DFT results

TiGeO4 (Pmma), 2 + 2 superlattice | PBEsol | mean distance from Ti to its 6 nearest neighbours: 1.947 Å